Calculated properties

alpha-PbO [P4/nmm] by r²SCAN (remark: doubtful: it includes the strain energy of another functional's geometry) → formation energy -1.3 eV/atom [expt.: formation enthalpy = -218.99 kJ/mol, or -1.1348 eV/atom (α, red, tetragonal, 298.15 K)]